When Al5N2P2Sb (I-4m2) is calculated with DFT-PBEsol (remark: doubtful), the density of states within about 0.2 eV of the Fermi level is 0.159 states/eV per atom.
When HfVS2Se2 (P-3m1) (on the lattice of HfTaS2Se2) is calculated with r2SCAN+SOC, the net moment is 0.18 μB/atom.
When monoclinic Fe2Li6CuAg (#8) (using the Fe2Pd6CuAg cell parameters) is calculated with v2-sregTM, the net moment is 0.50 μB/atom.
When tetragonal Mn2SnSe4 (#121) is calculated with DFT (r2SCAN), the transverse speed of sound in a polycrystal is 1.703 km/s and the elastic Debye temperature is 187.3 K.
We ran DFT (r2SCAN) on Y2Ni4AlSi3 (P-4m2) (+0.8% biaxial strain in the (001) plane) and found that its lattice constant a is 3.980 Å, its lattice constant c is 9.519 Å, its density is 5.768 g/cm³, its mean distance to the nearest neighbour is 2.458 Å, its shortest distance from Ni to its first shell of neighbours is 2.281 Å and its longest distance from Ni to its first shell of neighbours is 2.366 Å.
We ran hybrid DFT (HSE06) on hexagonal CoWSb2 (#194) (remark: doubtful) and found that its density of states within about 0.2 eV of the Fermi level is 0.353 states/eV per atom.
We ran DFT-PBEsol on trigonal Mn2Co3Ga (#164) and found that its volume is 11.1 Å³/atom.
We ran DFT (LDA) on tetragonal Sc3TaCo4 (#123) (+2% biaxial strain parallel to (001), zero out-of-plane strain) and found that its density of states within about 0.2 eV of the Fermi level is 0.963 states/eV per atom.